| crystal | method | binding energy per unit area [meV Å⁻²] | d_int [Å] | interfacial dipole [eV] |
|---|---|---|---|---|
| MoTe2 on WSe2 | r2SCAN+rVV10 | 17.26 | 3.729 | -0.039 |